| Compound | Symmetry | System | Functional | Highest long-lived on-site d-electron moment in the paramagnetic (PM) phase [μ_B] | Largest instantaneous d-shell magnetic moment [μ_B] |
|---|---|---|---|---|---|
| tetragonal Sc-Zr-Co compound Sc2ZrCo3 | P4/mmm | point defect Ta_{Sc}, 1 in 8 | PBEsol+DMFT | 0.427 | 1.483 |
| trigonal strontium ruthenium nickel oxide SrRuNiO6 | P312 | (11-20) slab, 5.0 Å film | PBEsol+DMFT | 1.851 | 2.070 |
| cubic iron germanide Fe13Ge3 | Pm-3m | point defect Ru_{Ge}, 1 in 6 | PBEsol+DMFT | 2.338 | 2.609 |
| Pb2MoO5 | C2/m | F substituting for O (site 3 of 4), 1 in 20 | PBEsol+DMFT | 0.824 | 1.640 |
| Mn2PtNi9 | Cmmm | neutral Pt-on-Ni antisite (site 4 of 4), 24-atom cell | PBEsol+DMFT | 3.543 | 3.701 |
| tetragonal barium lanthanum iron oxide BaLaFeO4 | I4mm | (100) slab, 7.5 Å film | PBEsol+DMFT | 4.665 | 4.697 |
| tetragonal ScMnAsO | P4/nmm | - | PBEsol+DMFT | 1.996 | 2.665 |
| monoclinic magnesium manganese sulfide Mg5MnS6 | C2/m | neutral point defect V_{Mg} (site 2 of 3), 36-atom cell | PBEsol+DMFT | 4.793 | 4.814 |